Compound; System; Method; Remark; Result
(2×1)-reconstructed Si(100) surface with each dimer atom capped by one H; "O atom (in C3CoNO4; bonded to N, and to Si of the surface) of reacted Co(CO)3(NO) (inserted into a surface Si-Si bond), adsorbed at a surface density of 0.85 × 10¹⁴ per cm²"; PBEsol ΔSCF on r2SCAN+rVV10 geometries; "its lab check passed, but had no case like this; other products may be lower; less sure, as electrons probably drifted into a level that the hole pulls down"; O 1s BE (vs. E_vac of the adsorbate-free surface, one-point calibration to experiment) 536.59 eV
bare Mo(110); O atom (bonded to C, and to Mo of the surface) of intact adsorbed Mo(CO)6, coverage 0.89 per nm²; PBEsol ΔSCF on r2SCAN+rVV10 geometries; "its lab check passed, but had no case like this; partly dissociated, with a bond stretched by over 18%"; Fermi-referenced O 1s XPS binding energy calibrated to a single measured peak 531.20 eV
dried a-SiO2 with strained, exposed Si atoms and 1.4 free OH groups per nm²; "surface O atom (bonded to Si, and to Si of the adsorbate; 2.5 Å below the adsorbate-free surface's top heavy atom) beside reacted trisilylamine (split into H6NSi2 (on Si) and SiH3 (on O)), adsorbed at a surface density of 0.69 × 10¹⁴ per cm²"; HSE06 ΔSCF on r2SCAN+rVV10 geometries; "its lab check passed, but had no case like this; one small patch, and a learned potential made the glass; the surface is metastable, as it has a lower form; other products may be lower"; "O 1s BE (vs. E_vac of the adsorbate-free surface, one-point calibration to experiment) 537.73 eV; EB(O 1s) − EB(substrate O 1s) -0.43 eV"
AlN(10-10) with one OH adsorbed at each top-layer Al site and one H at each top-layer N site; "surface O atom (bonded to 2 H and Al; donating an H bond to Cl, donating an H bond to O; 0.1 Å above the adsorbate-free surface's top heavy atom) beside reacted HCl (split into Cl (with no bond to the surface) and H (on O)), adsorbed at a surface density of 1.08 × 10¹⁴ per cm²"; PBEsol ΔSCF on r2SCAN+rVV10 geometries; "its lab check passed, but had no case like this; the surface is metastable, as it has a lower form; other products may be lower"; O 1s BE (vs. E_vac of the adsorbate-free surface, one-point calibration to experiment) 538.24 eV
Ir(111)-(2×2) with 0.25 ML of O in fcc sites; O atom (bonded to N) of intact adsorbed N2O, adsorbed at a surface density of 0.98 × 10¹⁴ per cm²; PBEsol ΔSCF on r2SCAN+rVV10 geometries; at best metastable, as a reacted form is lower; Fermi-referenced O 1s XPS binding energy calibrated to a single measured peak 533.38 eV
bare TiN(100) surface; "O atom (bonded to C, and to Ti of the surface; O-C 1.17 Å, O-surface Ti 2.45 Å; one of 3 alike) of intact adsorbed W(CO)6, adsorbed at a surface density of 0.86 × 10¹⁴ per cm²"; r2SCAN ΔSCF on r2SCAN+rVV10 geometries; its lab check passed, but had no case like this; Fermi-referenced O 1s XPS binding energy calibrated to a single measured peak 533.34 eV
hydroxylated α-Al2O3(0001), with 15.3 bridging OH per nm²; "surface O atom (bonded to 2 Al, and to Al of the adsorbate; accepting an H bond from O; level with the adsorbate-free surface's top heavy atom; one of 2 alike) beside the adsorbed product of the step O-H* + O-AlEt2* → (O)2AlEt* + C2H6 (earlier: AlEt3 monomer binds at O-H and loses Et as C2H6), coverage 0.73 per nm²"; HSE06 ΔSCF on r2SCAN+rVV10 geometries; "its lab check passed, but had no case like this; the product may have lower forms"; "O 1s BE (vs. E_vac of the adsorbate-free surface, one-point calibration to experiment) 533.82 eV; EB(O 1s) − EB(substrate O 1s) -0.33 eV"
monoclinic HfO2(010) between TiN(001) electrodes; "O atom (bonded to 1 Hf at 1.94 Å, 1 Ti at 2.00 Å and 1 Y at 2.10 Å; bonded to the added Y; 1.9 Å into the monoclinic HfO2(010) from the electrode's outer plane) at Y on Hf's site (2.8 Å into the monoclinic HfO2(010) from the electrode's outer plane) in a stack"; LAK ΔSCF on r2SCAN geometries; "atoms' shifts narrowly missed their lab check; one small model of the interface; the stack has a lower, rebuilt form; the oxide's binding energies are probably too high"; XPS binding energy of O 1s with respect to the Fermi level, calibrated to a single experimental line 530.47 eV
bare MgO(100) surface; "O atom (bonded to C, and to Mg of the surface; accepting an H bond from O) of intact adsorbed acetylacetone (enol), adsorbed at a surface density of 0.71 × 10¹⁴ per cm²"; HSE06 ΔSCF on r2SCAN+rVV10 geometries; "at best metastable, as a reacted form is lower; less sure, as electrons probably drifted into a level that the hole pulls down"; "O 1s BE (vs. E_vac of the adsorbate-free surface, one-point calibration to experiment) 537.06 eV; EB(O 1s) − EB(substrate O 1s) 3.36 eV"
pristine Ru(0001); "O atom (in C4H11OSi; bonded to C and Si) of reacted SiMe3(OEt) (split into C4H11OSi (on Ru) and CH3 (on Ru)), adsorbed at a surface density of 0.99 × 10¹⁴ per cm²"; PBEsol ΔSCF on r2SCAN+rVV10 geometries; "its lab check passed, but had no case like this; other products may be lower"; Fermi-referenced O 1s XPS binding energy calibrated to a single measured peak 531.36 eV
bare RuAl(110) surface; O atom (bonded to C and Ti, and to Ru of the surface) of intact adsorbed Ti(OMe)4, adsorbed at a surface density of 1.00 × 10¹⁴ per cm²; RPBE ΔSCF on r2SCAN+rVV10 geometries; its lab check passed, but had no case like this; Fermi-referenced O 1s XPS binding energy calibrated to a single measured peak 531.12 eV
non-crystalline Si3N4 functionalized with NH2 at 4.3 groups/nm² and NH at 4.3 groups/nm²; "O atom (in C6MoO6; bonded to C; 5.1 Å above the adsorbate-free surface's top heavy atom) of reacted Mo(CO)6 (turned into C6H2MoNO6 (with NH2 from the slab, on Si)), adsorbed at a surface density of 0.86 × 10¹⁴ per cm²"; PBEsol ΔSCF on r2SCAN+rVV10 geometries; "its lab check passed, but had no case like this; one small patch, and a learned potential made the glass; the surface is metastable, as it has a lower form; other products may be lower"; O 1s BE (vs. E_vac of the adsorbate-free surface, one-point calibration to experiment) 536.79 eV